Calculated properties

BiGa15Te8Se32 (space group I-4) was studied in DFT (r2SCAN), where its formation energy from the elements equals -0.48 eV/atom.
Within r2SCANh, NaAg7Ga8Se8S8 (space group P1) is found to have a formation energy from the elements of -0.68 eV/atom.
Within HSE06+D3, SrYScTe4 (space group Pnma) is found to have a formation energy from the elements of -1.72 eV/atom.
orthorhombic yttrium titanium nitride (Y₄TiN₅) (space group Immm, #71) was studied in DFT (r2SCAN), where its formation energy from the elements equals -1.84 eV/atom.
Within HSEsol, SiCH4Br (space group Pbca) is found to have a formation energy from the elements of -0.28 eV/atom.
Within hybrid DFT (HSE06), orthorhombic lutetium gallium nitride (LuGaN₂) (space group Pna2₁, #33) is found to have a formation energy from the elements of -1.03 eV/atom.
Within DFT (r2SCAN), hexagonal vanadium indium carbide (V₂InC) (space group P6₃/mmc, #194) is found to have a formation energy from the elements of -0.44 eV/atom.
hexagonal praseodymium magnesium carbide (Pr₁₂Mg₆₀C) (space group P6̄m2, #187) (spin-unpolarized) was studied in DFT (r2SCAN), where its formation energy from the elements equals -0.05 eV/atom.